{"compound": "pristine Mo(110)", "system": "surface Mo atom (bonded to 10 Mo, and to Cl and Si of the adsorbate; 0.1 Å above the adsorbate-free surface's top heavy atom; one of 2 alike) beside intact adsorbed SiCl2, surface coverage 0.89 nm⁻²", "method": "r²SCAN ΔSCF on r²SCAN+rVV10 geometries", "remark": "its lab check passed, but had no case like this; at best metastable, as a reacted form is lower", "core-level Mo 3d5/2 binding energy (from the Fermi level, calibrated to one measured line) [eV]": 227.73, "core-level Mo 3d5/2 binding-energy shift (relative to the substrate's own line) [eV]": -0.16, "initial-state part of the Mo 3d5/2 shift (relative to the substrate's own line) [eV]": -0.04, "final-state (screening) part of the Mo 3d5/2 shift (relative to the substrate's own line) [eV]": -0.12}
{"compound": "fluorinated monoclinic HfO2(-111), with 18.3 F per nm²", "system": "Mo atom (bonded to 6 F) of intact adsorbed MoF6, coverage 0.76 per nm²", "method": "r²SCAN ΔSCF on r²SCAN+rVV10 geometries", "remark": "its lab check passed, but had no case like this; the surface is metastable, as it has a lower form; its calibration, in a metal, may not carry over; a bond of the surface opens; less sure, as electrons probably drifted into a level that the hole pulls down; functionals disagree widely; less sure for a transition metal in a compound", "core-level Mo 3d5/2 binding energy (from the vacuum level of the adsorbate-free surface, calibrated to one measured line) [eV]": 242.51}